Computed values

We ran AM05 on tetragonal Cs₂AlCl₅ (space group I4mm) and found that its volume is 35.7 Å³ per atom.
When hexagonal Ti₃In₃Al₂ (space group P6̄2m) is calculated with PBEsol, the D(E) averaged from about 0.2 eV below to about 0.2 eV above EF is 0.863 states/eV per atom, the isotropic shear modulus μ (Hill approximation) is 67.74 GPa, the E_Hill is 165.9 GPa, the C11 is 167.4 GPa, the C12 is 59.76 GPa and the C13 is 67.22 GPa.
When tetragonal PbTe₂ (space group I4/mcm) is calculated with PBEsol, the volume is 32.1 Å³ per atom.
When Ag2CdSnS4 (space group Pm) (+4.5% uniaxial strain along [100]) is calculated with PET-OMat-S (machine-learned potential) (remark: without LO-TO splitting), the highest Γ-point phonon frequency is 320 cm^-1.
We ran PET-MAD-S 1.6+D3(BJ) (machine-learned potential) on trigonal Se (+1% [0001] uniaxial strain) and found that its direction-averaged lattice contribution to the thermal conductivity at 300 K is 1.635 W m⁻¹ K⁻¹, its κ_lat ⊥ c at 300 K is 0.588 W m⁻¹ K⁻¹, its lattice thermal conductivity κL along c at 300 K is 3.731 W m⁻¹ K⁻¹ and its κl,avg (300 K, no isotope scattering) is 1.658 W m⁻¹ K⁻¹. Measurements on unstrained Se (A8, P3121) find a thermal conductivity of 4.52 W/(m K) (along c). Measurements on unstrained Se (P3121) find a thermal conductivity of 2.04 W/(m K) (300 K). Measurements on unstrained Se (gray, P3121) find a thermal conductivity of 1.31 W/(m K) (in the basal plane, 300 K).
When monoclinic Rb₄H₂O₂BrCl (space group Pm) is calculated with SevenNet-0 (machine-learned potential), the polycrystalline shear wave velocity is 1.494 km s⁻¹ and the Debye temperature from elastic wave velocities is 166.1 K.
We ran HSE06 on trigonal Pt₂SSe₂Te (space group P3m1) and found that its calculated band-gap energy is 0.00 eV.
We ran r2SCAN on orthorhombic TaSbV₂O₁₀ (space group Amm2) (remark: without LO-TO splitting) and found that its highest Γ-point phonon frequency is 1002 cm^-1.
We ran OFR2 on tetragonal BaPt₂Zn₂ (space group I4/mmm) (remark: doubtful: it includes the strain energy of another functional's geometry) and found that its ΔHf is -0.65 eV/atom.
We ran HSE06 on trigonal ZnTe (space group P3m1) and found that its calculated minimum direct energy gap is 2.368 eV. Measurements on ZnTe (zinc blende, F-43m) find a band gap of 2.25 eV.
When RbNa2NbO4 (space group I-42m) is calculated with LDA (remark: doubtful), the mh* (harmonic average over directions) is 3.638 mₑ.
We ran r2SCAN-L on rhombohedral Sc₂GeSe (space group R3̄m) and found that its D(E) averaged from about 0.2 eV below to about 0.2 eV above EF is 0.169 states/eV per atom and its average Fermi velocity is 5.209 10⁵ m/s.
We ran r2SCAN on LaPtP (space group P63/mmc) (on the lattice of LaPtAs) and found that its D(E) averaged from about 0.2 eV below to about 0.2 eV above EF is 0.245 states/eV per atom, its direction-averaged ωp is 1.843 eV, its ħω_p,ab is 2.110 eV, its unscreened plasma frequency along c is 1.137 eV, its product of resistivity and electron mean free path, averaged over directions is 62.01 10⁻¹⁶ Ω m² and its ρλ figure of merit for basal-plane transport is 49.34 10⁻¹⁶ Ω m².
We ran r2SCAN+D3(BJ)-ATM on monoclinic CsRbNa₂TiTe₄ (space group P2) (remark: doubtful) and found that its electron band mass is 4.38 mₑ.
When Ta4ZrTi3Si4 (space group C2/m) is calculated with PBEsol (remark: doubtful: it relaxed to a cell whose proportions differ from the given one's by over 8%), the bulk modulus B is 180 GPa.
We ran HSE06+D3 on GaBr2I (space group P-1) and found that its distance from Ga to its farthest first-shell neighbor is 2.284 Å.